Computed values

| Formula | Symmetry | Theory | Remark | Result |
|---|---|---|---|---|
| CoFeIr2 | Pmma, #51 | DFT (r2SCAN) | - | formation energy per atom -0.1 eV atom⁻¹ |
| AgO4PdV | Fdd2, #43 | r²SCAN+U | - | theoretical energy band gap 0.8 eV |
| InLaSb2 | P4/nmm, #129 | DFT (r2SCAN) | - | total magnetic moment per atom 0.0 μ_B/atom |
| Rb3Mn2Br7 | I4/mmm | PBEsol+DMFT at 600 K, paramagnetic | - | largest equal-time local moment along one axis in DMFT 4.87 μ_B; largest PM-state long-lived site magnetic moment along one axis calculated with DMFT 4.9 μ_B; DMFT band gap in the paramagnetic phase 3.5 eV |
| InKSn2 | P2_12_12_1, #19 | hybrid DFT (HSE06) | - | theoretical direct gap E_g^dir 0.83 eV; theoretical band-gap energy (incl. SOC) 0.53 eV |
| arsenopyrite-type RuSbTe | P2_1/c, #14 | r²SCAN+rVV10 | - | total magnetic moment per atom 0.0 μ_B/atom |
| GeInTe | R-3m, #166 | r²SCAN+rVV10 | - | theoretical energy band gap 0.0 eV |
| C2Mo2Ti | Pbcn, #60 | DFT-PBEsol | - | total magnetic moment per atom 0.0 μ_B/atom |
| Cs2O4Sr | Fddd, #70 | DFT (r2SCAN) | - | total magnetic moment per atom 0.0 μ_B/atom |
| FeIrF6 | R-3 | DFT (r2SCAN) | - | highest magnetic moment on any atom 3.93 μ_B; magnetization 0.00 T; energy change from FM to the most stable non-FM ordering -1.8 meV per magnetic atom |
| W8B6C5 | R-3m | DFT (r2SCAN) | - | bulk modulus K 367 GPa |
| Ba2PdH4 | P21/m | hybrid DFT (HSE06) | - | theoretical direct gap E_g^dir 1.92 eV |
| GeTi2VY | P4/nmm, #129 | DFT-PBE | - | highest magnetic moment on any atom 0.13 μ_B; magnetization 0.05 T; absolute spin polarisation at the Fermi level 20 %; energy change from FM to the most stable non-FM ordering 16 meV per magnetic atom |
| B4Co11Pr3 | P6/mmm, #191 | DFT-PBE | 4f levels left out | theoretical energy band gap 0.0 eV |
| BFe3Mn | Cmcm, #63 | DFT (r2SCAN) | - | total magnetic moment per atom 0.0 μ_B/atom |
| MgO4ScY | Cmc2_1, #36 | DFT-PBE | - | atomic volume 12 Å^3/atom |